formula	symmetry	system	method	remark	result
B2H6 adsorbed on amorphous SiO2 with 4.1 OH per nm²	-	coverage 0.69 per nm², intact	RPBE-D3//r2SCAN+rVV10	the same calculation in r2SCAN+rVV10 missed its lab check; one small patch, and a learned potential made the glass; the surface is metastable, as it has a lower form	adsorption energy E_ads (negative = exothermic) -0.40 eV
dissociative ionization of gaseous Ru(NH2) to Ru + NH2⁺ + 2 e⁻ by electron impact	-	-	B2GP-PLYP-D3(BJ)//ωB97X-D3(BJ)	not checked against measurements; an atom's spin-orbit lowering may be too small	thermochemical reaction threshold ΔE(0 K) 13.72 eV
β-Si3N4	P63/m, hexagonal	Au at the Si position, charge -3, Au relaxed off the site, no free-carrier scattering, 1e20 defects/cm³	PBEsol (partly with r2SCAN force constants) + T-matrix and Boltzmann transport	the same calculation in r2SCAN missed its lab check on dopants that give free carriers; the defect's scattering is probably a little low; this method makes the pure crystal's conductivity far too high	average inverse relaxation time for phonon-defect scattering at 2 THz 310 ns⁻¹; average inverse relaxation time for phonon-defect scattering at 3 THz 470 ns⁻¹; average inverse relaxation time for phonon-defect scattering at 4 THz 250 ns⁻¹; average inverse relaxation time for phonon-defect scattering at 6 THz 230 ns⁻¹; average inverse relaxation time for phonon-defect scattering at 8 THz 240 ns⁻¹; average inverse relaxation time for phonon-defect scattering at 12 THz 220 ns⁻¹
2H-MoS2	-	Cl at the S position next to O at the S position, 2H polytype, at the measured lattice, charge +1, atom: Mo with 1 O at 2.05 Å, 4 S at 2.39 Å and 1 Cl at 2.48 Å, 2.1 Å from the defect	DFT (r2SCAN)	-	QTAIM atomic charge of Mo in the ground state 1.40 e; defect-induced change in the Bader charge on molybdenum 0.14 e